When a t-ZrO₂ (101) slab in vacuum (P42/nmc, 6 cation layers) (Miller indices based on a 3.6 × 3.6 × 5.2 Å unit cell, unpassivated, 1 Ba_Zr + 1 V_O per 45 Å² cell, Ba in the surface cation layer) is calculated with r²SCAN on r²SCAN+rVV10 geometries (remark: not checked against measurements), the solution energy (taking up rock-salt BaO and giving off monoclinic ZrO2) is -1.780 eV per Ba and the change on doping in the vacuum-level step (face near the dopants minus far face) is -1.24 eV.